{"compound": "SrMo2SiGeC", "space_group": "P4mm", "method": "vdW-DF-cx", "remark": "doubtful: it includes the strain energy of another functional's geometry", "SrMo2Si2C–SrMo2Ge2C mixing energy (P4/mmm endmembers as reference) [meV/atom]": -3.226}